Simulation summary

When NiPtCu in I4mm is calculated with r²SCAN, the nearest-neighbour Ni–Cu distance is 2.49 Å and the nearest-neighbour Ni–Pt distance is 2.59 Å.
When C18H14N8 in P-1 is calculated with r2SCAN+rVV10, the nearest-neighbour C–H distance is 1.08 Å, the nearest-neighbour C–N distance is 1.33 Å, the nearest-neighbour spacing d(N–N) is 1.36 Å and the nearest-neighbour spacing d(C–C) is 1.37 Å.
When Ti2Ir5Ge in Pbam is calculated with r²SCAN, the nearest-neighbour Ir–Ge distance is 2.55 Å and the nearest-neighbour Ti–Ir distance is 2.65 Å.
We ran r2SCAN+U on CsMoF5 in C2/c and found that its nearest-neighbour Mo–F distance is 1.92 Å and its nearest-neighbour Cs–F distance is 3.05 Å.
We ran r²SCAN on ZrNi4B in P6/mmm and found that its nearest-neighbour Ni–B distance is 2.01 Å, its nearest-neighbour spacing d(Ni–Ni) is 2.40 Å, its nearest-neighbour Zr–B distance is 2.77 Å and its nearest-neighbour Zr–Ni distance is 2.77 Å.
We ran r²SCAN on MnCoZn in I4mm and found that its nearest-neighbour Mn–Co distance is 2.48 Å and its nearest-neighbour Co–Zn distance is 2.51 Å.
We ran r²SCAN on Ba2YZn6 in P6/mmm and found that its nearest-neighbour spacing d(Zn–Zn) is 2.56 Å, its nearest-neighbour Y–Zn distance is 3.23 Å and its nearest-neighbour Ba–Zn distance is 3.40 Å.
When AgAu3Zn5 in P63/mcm is calculated with r²SCAN, the nearest-neighbour Au–Zn distance is 2.55 Å, the nearest-neighbour spacing d(Ag–Ag) is 2.71 Å and the nearest-neighbour spacing d(Zn–Zn) is 2.71 Å.
When Yb3Pd4Ge4 in Immm is calculated with r²SCAN, the nearest-neighbour Pd–Ge distance is 2.56 Å and the nearest-neighbour Yb–Ge distance is 2.98 Å.
We ran r²SCAN on ZrTi2PdO in I4/mcm and found that its nearest-neighbour Ti–O distance is 2.06 Å, its nearest-neighbour Zr–O distance is 2.31 Å and its nearest-neighbour Ti–Pd distance is 2.74 Å.
We ran r²SCAN on MgMnRh4Al2 in P4/mmm and found that its nearest-neighbour Mn–Rh distance is 2.60 Å, its nearest-neighbour Rh–Al distance is 2.60 Å and its nearest-neighbour Mg–Rh distance is 2.62 Å.
When Ni5ZnAl4 in P4/mmm is calculated with r²SCAN, the nearest-neighbour Ni–Al distance is 2.45 Å and the nearest-neighbour Ni–Zn distance is 2.49 Å.
When AgTa3S6 in P63/mcm is calculated with r²SCAN, the nearest-neighbour Ta–S distance is 2.47 Å and the nearest-neighbour Ag–S distance is 2.69 Å.
When LiSr2B5O10 in P21/m is calculated with r²SCAN, the nearest-neighbour B–O distance is 1.33 Å, the nearest-neighbour Li–O distance is 1.88 Å and the nearest-neighbour Sr–O distance is 2.53 Å.
We ran r2SCAN+rVV10 on Ca6Sb3As in P21/c and found that its nearest-neighbour Ca–As distance is 2.85 Å and its nearest-neighbour Ca–Sb distance is 3.03 Å.
When Np2Rh3Pt3 in Pmmm is calculated with r²SCAN, the nearest-neighbour Np–Rh distance is 2.85 Å, the nearest-neighbour spacing d(Pt–Pt) is 2.85 Å and the nearest-neighbour Rh–Pt distance is 2.85 Å.